Computed values

With r2SCAN+rVV10//rev-vdW-DF2, we obtain for the reaction TiCpCl3* + SiCl3* → TiCpCl2* + SiCl4* on Si-terminated C49-TiSi2(021) (axes a < c < b) (remark: this method puts whole depositions too far uphill; an adsorbed state has a lower form, perhaps behind a barrier; the surface itself rearranges) a reaction energy with each species adsorbed separately of -0.55 eV.
With rev-vdW-DF2, we obtain for the surface reaction CH3CH2I_ads → C2H5_ads + I_ads on Ir(111) with 7.8 × 10¹⁴ cm⁻² of preadsorbed CO (1.03 nm² cell) (remark: not checked against measurements; the layer rearranges into a higher form than its reference, and a lower one may exist) a reaction energy with each species adsorbed separately of -0.71 eV.
With HSE06-D3(BJ)//r2SCAN+rVV10, we obtain for the ligand transfer F* + AlCl(CH3)2 → CH3* + AlFCl(CH3), which hands CH3 to a top La atom (originally bonded to 9 F; already with 1 CH3 in place of as many F) on (0001) surface of LaF3 (1.33 nm² cell) (remark: not checked against measurements; the ligand ends on another atom) a reaction energy from the separated reactants to the separated products of 0.97 eV and a product desorption energy of 1.38 eV.
With rev-vdW-DF2, we obtain for the reaction CH3OH* → CH3O* + H* on Ru(0001) precovered with 5.9 CH3 per nm² (1.02 nm² cell) (remark: not checked against measurements) a reaction energy with each species adsorbed separately of -0.55 eV.